1. (110)-oriented orthorhombic WSnS3Te surface (Imm2), 10.5 Å film: WC (remark: doubtful: it includes the strain energy of another functional's geometry) γ_surf 0.3 J m-2
2. orthorhombic Sc2S3 (Fddd), Ti substitutional on Sc (site 1 of 2), 1 in 16: r²SCAN lattice parameter a 7.409 Å, lattice parameter b 10.40 Å, lattice constant c 22.00 Å, average distance from the impurity site to the 6 nearest atoms 2.511 Å, volume change per atom -0.782 %
3. Ba2GeO4 (I4/mmm), (001) surface, 6.5 Å film: WC (remark: doubtful: it includes the strain energy of another functional's geometry) γ_surf 0.4 J m-2
4. (110)-oriented monoclinic BaSnNb2O8 surface (C2/m), 10.0 Å film: HISS+SOC calculated E_gap 6.3 eV
5. tetragonal SrMg5 (P4/mmm): BLYP electronic density of states near the Fermi level (within about 0.4 eV) 0.495 states/eV per atom
6. La2Sn2O7 pyrochlore, Fe substitutional on Sn, 1 in 8: GGA-PBEsol (remark: doubtful: the cell isn't fully relaxed) energy of substitution 2.8 eV
7. monoclinic V5S8 (C2/m), In substitutional on vanadium (site 3 of 3), 1 in 10: HSE (remark: doubtful: the cells may be in different spin or electronic states, so their differences needn't come from the stated change) electronic density of states near the Fermi level (within about 0.4 eV) 0.040 states/eV per atom
8. AuCu4 (Immm), neutral Cu vacancy (next to 1 Au and 11 Cu), 35-atom cell: r²SCAN+SOC electronic density of states near the Fermi level (within about 0.4 eV) 0.288 states/eV per atom
9. orthorhombic La3NiSi3 (Imm2): r²SCAN+rVV10 formation energy per atom -0.8 eV atom⁻¹
10. monoclinic Sc2Fe2CSn2 (C2/m): HSE electronic density of states near the Fermi level (within about 0.2 eV) 0.254 states/eV per atom, spin polarisation of the electronic states near the Fermi level -14.02 %, highest spin moment of any atom 2.956 μ_B
11. orthorhombic Cr2CuN (Pmmn): HSE calculated E_gap 0.0 eV
12. monoclinic Zr3TiTe8 (C2/m), neutral Zr vacancy defect (site 1 of 2), 24-atom cell: DFT-LDA electronic density of states near the Fermi level (within about 0.4 eV) 0.554 states/eV per atom
13. triclinic Li6Nb2O7 (P-1): MACE-MPA-0+D3(BJ) (machine-learned potential) G_Hill 62.10 GPa, VRH-averaged elastic modulus E 157.3 GPa, Poisson's ratio ν_H in the Hill approximation 0.267
14. (100)-oriented monoclinic Ti3Zr2C2N3 surface (C2/m), 9.0 Å film: GGA-PBEsol γ_surf 3.8 J m-2
15. (110)-oriented tetragonal NbPdGa surface (I4mm), 10.2 Å film: TM calculated E_gap 0.0 eV
16. orthorhombic MnAl6, Ni substitutional on Mn, 1 in 4: HISS electronic density of states near the Fermi level (within about 0.4 eV) 0.218 states/eV per atom
17. orthorhombic Ba2Al4Si3Ge (C222), As substitutional on Si (5-fold site), 1 in 9: HSE energy of substitution -0.3 eV
18. (10-10)-oriented rhombohedral Eu2PBr surface (R-3m), 3.6 Å film: PET-OMat-S (machine-learned potential) γ_surf 0.7 J m-2
19. trigonal Mg2Ga2S2Se3 (P-3m1): r²SCAN+rVV10 m_e* 0.17 mₑ
20. cubic V7Ru (Im-3m), neutral Ru-on-vanadium antisite (next to 8 V), 32-atom cell: r²SCAN-L electronic density of states near the Fermi level (within about 0.4 eV) 1.206 states/eV per atom
21. tetragonal MnFe2Al (I4/mmm), Sn substitutional on Mn, 1 in 8: GGA-PBEsol lattice parameter a 3.991 Å, lattice constant c 5.635 Å, average distance from the impurity site to the 8 nearest atoms 2.511 Å, volume change per atom 2.466 %
22. Cd2HgAsI3 (Pm), Cu substituting for Cd (site 2 of 2), 1 in 8: HSE calculated widest gap in the density of states around E_F 1.110 eV, calculated electronic gap between occupied and empty levels 0.000 eV
23. monoclinic BaCF (C2/m): HISS calculated E_gap 5.2 eV
24. MoW5Si2 (P-4m2): r²SCAN V/N 15 A^3/atom